Calculated properties

[MS0] ScZrN₂ (scandium zirconium nitride) (P4/mmm), tungsten-on-scandium substitution, 25% W doping: average DOS within approximately ±0.4 eV of the Fermi level = 0.282 states/eV per atom
[HSE] VGa2O4 (Imma), neutral O vacancy (next to 2 Ga and 2 V), 28-atom cell, from the pure elements (remark: doubtful: it includes the strain energy of another functional's geometry): formation enthalpy = 4.5 eV